Computed values

Compound	Symmetry	Case	Functional	Remark	Result	observed
GeSiN₂O	No. 8	-	PBE	-	computed energy gap 3.41 eV	-
CrWSi₄	No. 12	Mn atom occupying a Cr lattice site (MnCr), substituted fraction x = 1/6	MACE-MPA-0 (machine-learned potential)	-	substitution energy -0.09 eV	-
ScSbSeTe₂	No. 160	two-dimensional (2D) nanosheet, 2-layer slab	PET-MAD-S 1.6+D3(BJ) (machine-learned potential)	-	cleavage energy 0.47 J/m2	-
GeSi₃(100)	No. 31	slab thickness 3.9 Å, H-passivated	LDA	-	electron affinity χ 2.85 eV	-
LaAlO3	I4/mcm	(100) surface, 10.8 Å film	WC	-	electron affinity χ 2.44 eV	-
Zn4GeSiO8	I-4	neutral Zn vacancy, 28-atom cell	vdW-DF2	-	total spin moment per cell 2 μB; largest local magnetic moment (spin contribution) 0.285 μB	-
Zn₃SiO₅	No. 129	-	PBEsol	doubtful: it includes the strain energy of another functional's geometry	heat of formation -1.82 eV atom⁻¹	-
AuYO₂	No. 194	H atom occupying an O lattice site (HO), (0001)-oriented, in-plane biaxial strain of -1.5%, 1 of 16 sites doped	PBE	-	lattice parameter a 3.528 Å; c 12.08 Å; mean dopant-site bond length (CN = 4) 2.161 Å; lattice volume change on a per-atom basis -1.310 %	-
GaAlIr₂	No. 123	-	LDA	-	electronic density of states near the Fermi level (within about 0.4 eV) 0.279 states/eV per atom	-
HfZr3TiN5	R3m	Pb substituting for Hf, 1 in 4	LDA	-	electronic density of states near the Fermi level (within about 0.4 eV) 0.315 states/eV per atom	-
FeS	-	sheet	PBEsol	-	electron work function 4.87 eV	-
ZnPbSe₂	No. 160	-	PBE+D3(BJ)	-	lattice parameter a 4.054 Å; c 23.71 Å; mass density 6.357 g/cm³; average nearest-neighbour interatomic distance 2.592 Å; mean layer spacing 7.902 Å	-
AlIn₄P₅	No. 82	-	PBE	-	incompressibility 63 GPa	-
In₂PSb(112̄0)	No. 166	4.0 Å thick film	PBE	-	average nearest-neighbour interatomic distance 2.635 Å; height difference between the highest and lowest nuclei in the film 2.845 Å; shortest nearest-neighbor distance 2.565 Å	-
t-ZrO₂(100)	-	5.4 Å thick film	vdW-DF-cx	-	electron affinity χ 2.43 eV	ZrO2 (phase not stated): electron affinity 2.5 eV
GaAlO3	R-3	(10-11) surface, 4.0 Å film	PBEsol	-	average nearest-neighbour interatomic distance 1.833 Å; height difference between the highest and lowest nuclei in the film 2.615 Å; shortest nearest-neighbor distance 1.819 Å	-